Computed values

When La2ZnSb4 (P-4m2) is calculated with r2SCAN+rVV10, the transport spin polarisation P_t (negative for minority spin) is 0.0 %, the rms group velocity of electrons at the Fermi energy is 7.69 10⁵ m/s, the smallest unscreened plasma frequency for any polarisation direction is 1.77 eV, the ρλ product is 23.0 10⁻¹⁶ Ω m², the resistivity times electron mean free path along the axis where the product is smallest is 17.4 10⁻¹⁶ Ω m² and the (ρλ)_max (worst axis) is 65.8 10⁻¹⁶ Ω m². When IrAgO3 (Cmcm, orthorhombic) is calculated with r2SCAN meta-GGA, the width of the photon-energy interval showing hyperbolic behaviour is 0.12 eV, the chroma in the L*a*b* color space is 25, the CIELAB lightness is 59, the red–green coordinate a* is 2, the CIE b* is 25 and the smallest principal plasma frequency ħω_p is 0.84 eV. When NaAuF2 (R-3m) is calculated with r2SCAN meta-GGA, the electron Fröhlich coupling constant α is 1.24, the Fröhlich polaron binding energy for electrons is 58.3 meV, the hole Fröhlich coupling constant α is 1.78, the large-polaron binding energy E_p (holes) is 88.5 meV, the ⟨ħω_LO⟩ is 47 meV and the electronic dielectric constant used for the polaron calculation is 3.85. When MgTi4C2S (P63/mmc) is calculated with r2SCAN meta-GGA, the formation energy is -0.98 eV atom⁻¹. When TiGeO4 (I41md) is calculated with r2SCAN meta-GGA, the hydrostatic piezoelectric coefficient d_h is 0.3 pC/N, the minimum principal strain per unit electric field along the polar axis is -0.6 pC/N, the largest shear piezoelectric strain constant is 10.1 pC/N and the max. thickness-shear k² is 0.8 %. When potassium aluminum tungstate (P-3m1, trigonal) is calculated with r2SCAN meta-GGA, the maximum zone-center phonon frequency without the nonanalytic correction is 1048 cm-1, the Raman shift of the strongest line from 120 to 400 cm⁻¹ is 384 cm-1, the scattering efficiency S of the strongest band at Raman shifts from 120 to 400 cm⁻¹ is 108.5 10⁻⁹ per cm and steradian, the total Raman scattering efficiency in the 120–400 cm⁻¹ range (excluding LO modes) is 170.6 10⁻⁹ per cm and steradian and the area of the dominant Raman band in the 120–400 cm⁻¹ window normalised to the whole-spectrum area is 30 %. When SnSiO4 (Cmcm, orthorhombic) is calculated with HSE06 hybrid DFT, the net magnetic moment μ is 0.00 μB/atom. We ran r2SCAN meta-GGA on GaCdPd2 (P4/mmm, tetragonal) and found that its crystal density is 10.44 g/cm3, its decomposition energy ΔE_d (compound minus competing phases) is -1 meV per atom, its energy of cohesion is 3.59 eV atom⁻¹ and its DOS at the Fermi level is 0.37 per eV per atom.